DFT results

vacuum-separated HfO2 (100) slab containing 5 cation planes and constructed from the antipolar orthorhombic structure (space group Pbca), indexed with a = 10.0 Å, b = 5.2 Å, c = 5.0 Å, no adsorbates by one-shot HSE06 on r²SCAN+rVV10 orbitals and geometries (remark: not checked against measurements) => surface energy (mean of both faces) 2.01 J/m², energy relative to the bulk monoclinic (P21/c) phase 715.7 meV per cation, energy of the crystal that it was cut from relative to the bulk monoclinic (P21/c) phase 56.9 meV per cation